Computed values

The (110) surface plane of orthorhombic Co2MoTi3 in Fmm2, No. 42 (6.4 Å film) was studied in DFT-LDA, where its E_vac − EF equals 4.3 eV.
Within GGA-PBE, the (11-20) surface plane of hexagonal HfN2Zr in P-6m2, No. 187 (6.3 Å film) is found to have an E_vac − EF of 3.7 eV.